DFT results

[PET-OMat-S (machine-learned potential)] MgCdGe2Bi4 (space group I-4): E_form = 0.14 eV/atom
[BEEF-vdW] B19 AuCd (space group Pmma) (remark: doubtful: it relaxed to a cell whose proportions differ from the given one's by over 8%): E_form = -0.17 eV/atom; vs expt.: AuCd (phase not stated): formation enthalpy -9.28 kcal/mol (298.15 K)
[HSE06] Ba2SrMgS4 (space group P2/m) (remark: doubtful: it includes the strain energy of another functional's geometry): E_form = -1.99 eV/atom
[r2SCAN-L] Co2Zn2Si (space group P-3m1): E_form = -0.13 eV/atom